First-principles data

* TiW2Re (001) surface (Immm): DFT-r2SCAN surface energy 3.25 J/m2
* Mo5Ge3 (I4/mcm), (001) surface: DFT-PBEsol surface energy 2.05 J/m2